Compound & Symmetry & Theory & Remark & Result \\
\hline
SnPbGe$_4$Si$_{10}$ & No. 38 & B3LYP & - & 50th-percentile optical transition energy 4.791 eV \\
Sn$_2$Ge$_2$SeTe$_3$ & No. 8 & revPBE0 & doubtful & 50th-percentile optical transition energy 2.466 eV \\
Na$_5$LiBi$_2$O$_8$ & No. 65 & DD-r²SCANH & - & 50th-percentile optical transition energy 7.990 eV \\
Sn$_2$SeS & No. 6 & r²SCAN+rVV10 & - & 50th-percentile optical transition energy 2.708 eV; energy relative to the composition-weighted average of SnSe and SnS in their Cmcm forms 4.235 meV/atom \\
K$_2$TlAgH$_4$ & No. 44 & HSE06+BSE & - & 50th-percentile optical transition energy 3.093 eV \\
Ag2B2SSe3 & P1 & GW (G₀W₀@PBE) & - & 50th-percentile optical transition energy 5.797 eV \\
Cs$_3$TlK$_4$S$_4$ & No. 6 & DFT (PBEsol) & - & 50th-percentile optical transition energy 4.931 eV \\
lanthanum orthoantimonate & No. 15 & DFT (PBEsol) & - & 50th-percentile optical transition energy 8.295 eV \\
Sc2Ge2O7 & Fd-3m & r²SCAN0 & - & 50th-percentile optical transition energy 11.60 eV \\
SrPbTi$_6$O$_{14}$ & No. 6 & r²SCAN0 & - & 50th-percentile optical transition energy 8.835 eV \\
lanthanum lutetium oxide & No. 62 & HSEsol & - & 50th-percentile optical transition energy 10.59 eV \\
ZnY$_2$GeN$_4$ & No. 42 & DFT (PBEsol) & - & 50th-percentile optical transition energy 5.314 eV \\